Simulation summary

When the reaction cyclo[CH2CH2CH2CH2CH]* → cyclo[CH2CH2CH2CHCH]* + H* on Ni/Si-terminated NiSi(010) (axes b < a < c) is calculated with rev-vdW-DF2 (remark: not checked against measurements), the reaction energy for separately adsorbed reactants and products is -0.48 eV.
When the gas-phase reaction C6H5NH2 + Si(OH)3(Si(OH)3) → SiH(OH)3 + Si(OH)3(NHC6H5) (second reactant: a molecular model of an oxygen vacancy, which is an Si-Si bond; surface modeled: silica) is calculated with ωB97M-V//ωB97X-D3(BJ), the quantum tunnelling correction factor at 100 °C from the Eckart model for the highest transition state is 1, the quantum tunnelling correction factor at 200 °C from the Eckart model for the highest transition state is 1, the quantum tunnelling correction factor at 300 °C from the Eckart model for the highest transition state is 1 and the quantum tunnelling correction factor at 400 °C from the Eckart model for the highest transition state is 1.